Computed values

| Compound | Symmetry | Case | Theory | Remark | Result | expt. |
|---|---|---|---|---|---|---|
| ferroelectric lithium tantalate | R3c | W_{Ta}, on 1 of 8 sublattice sites | DFT-PBEsol | - | substitution energy E_sub 3.37 eV | - |
| Pt3HfS3Se5 | Pm | sheet, 2-layer | r²SCAN+D3(BJ) | doubtful | EA 4.93 eV | - |
| γ-gallium selenide | R3m | sheet, 4-layer | PBE+D3(BJ) | - | avg. NN distance rNN 2.467 Å; height difference Δz between the highest and lowest atoms 28.64 Å; average interlayer spacing 7.939 Å | - |
| Mo3CrN4 | P-6m2 | neutral Cr vacancy, 32-atom cell, from the pure elements | DFT-PBE | doubtful: it includes the strain energy of another functional's geometry | formation enthalpy 1.27 eV | - |
| alpha-alumina | R-3c | O_{i} (q = 0), oxygen-rich, 40 atoms/cell | DFT (LDA) | doubtful: it includes the strain energy of another functional's geometry | formation enthalpy 2.97 eV | - |
| BaAsBr | Cc | - | DFT-PBEsol | - | shortest interatomic distance d_min 2.741 Å | - |
| ordered GaAs0.8Sb0.2 | Cm | V_{Ga} (q = 0) (site 1 of 5), 30 atoms per supercell | revPBE+D3 | doubtful: the moment doesn't fit the electron count, so bands are partly filled on this k-mesh | M_tot per cell 0.554 μ_B; maximum local spin moment 0.130 μ_B | - |
| galena (lead sulfide) | - | (001) slab, thickness t = 17.7 Å | revPBE | - | VBM depth below vacuum 4.22 eV | PbS (Fm-3m): ionisation energy = 5 eV (photoemission threshold) |